Calculated properties

transition-state theory on optB88-vdW//r2SCAN+rVV10 predicts that the reaction [C2H5S2]* + MoCl5 → Cl* + [C2H5S2]MoCl4* at a full inhibitor layer of 1,2-ethanedithiol (bound by ethanedithiol → C2H5S2* + ½ H2; 3.4 per nm²) on clean TiN(100) (1.78 nm² surface unit cell, gas-phase pressure of 10 Pa) (remark: not checked against measurements; its electronic state is in doubt; the adsorbed precursor is ionized, so this holds only at about one per cell; the reference layer relaxed to a lower form; with estimated vibrations) has a log10 of the first-order rate constant for reaction of the adsorbed species, in s⁻¹, at 400 °C of 5.1. transition-state theory on rev-vdW-DF2//r2SCAN+rVV10 gives the reaction [C3H3N2]* + Ru(tmm)(CO)3 → [C3H3N2]Ru(tmm)(CO)2* + CO (Ru(tmm)(CO)3 = tricarbonyl(trimethylenemethane)ruthenium) at a full inhibitor layer of imidazole (bound by imidazole → C3H3N2* + ½ H2; 4.4 per nm²), less one molecule per cell, on clean ruthenium (0001) surface (1.57 nm² surface unit cell, gas-phase pressure of 10 Pa) (remark: not checked against measurements; from a constrained structure, not a true saddle; other bonds change too; the top may be a constrained point on the way into the layer; with estimated vibrations) a log10 of the first-order rate constant for reaction of the adsorbed species, in s⁻¹, at 250 °C of -3.6. transition-state theory on optB88-vdW//r2SCAN+rVV10 gives the reaction Ru(PhEt)* + H2 → RuH(PhEt·H)* on amorphous Si3N4 with 4.3 NH2 and 4.3 NH per nm², carrying the product of Ru(PhEt)(Et-chd) → Ru(PhEt)* + Et-chd (1.16 nm² cell, gas at 10 Pa) (remark: not checked against measurements; a lower path may exist; a spin crossing wasn't calculated; includes a rearrangement of the surface; its edge-sharing tetrahedra may be unusually reactive; its electronic state is in doubt; one patch of a glass that a learned potential made; the precursor's own reaction is doubtful; the reference surface relaxed to a lower form; the slab has a lower form; the surface rearranged as it relaxed) a log10 of the first-order rate constant for reaction of the adsorbed species, in s⁻¹, at 250 °C of 8.6. transition-state theory on optB88-vdW//r2SCAN+rVV10 gives the reaction [C4H12NSi]* + Mo(MeCp)(CO)2(NO) → [C4H12NSi]Mo(MeCp)(CO)(NO)* + CO (Mo(MeCp)(CO)2(NO) = dicarbonyl(methylcyclopentadienyl)(nitrosyl)molybdenum) at a full inhibitor layer of bis(dimethylamino)dimethylsilane (bound by SiMe2(NMe2)2 + H* → SiC4H12N* + C2H7N; 2.1 per nm²), less one molecule per cell, on amorphous SiO2 with 4.1 OH/nm² (1.45 nm² surface unit cell, gas-phase pressure of 10 Pa) (remark: not checked against measurements; an unconfirmed saddle; one patch of a glass that a learned potential made; the reference layer relaxed to a lower form; the slab has a lower form; with estimated vibrations) a log10 of the first-order rate constant for reaction of the adsorbed species, in s⁻¹, at 250 °C of -9.6.